Computed values

HSE gives P replacing Si (P$_{\mathrm{Si}}$) in hafnium silicate (HfSiO$_4$) (I4$_1$/amd, tetragonal) (charge 0, spin 1/2, about C2 symmetry, nucleus: P with 4 O at 1.60 to 1.68 Å, part of the defect and with the most spin) (remark: this charge is never the stable one; the isotropic part lacks core polarization) an isotropic ³¹P hyperfine coupling a of 2959 MHz and an axial ³¹P hyperfine coupling b (A∥ = a + 2b) of 130 MHz.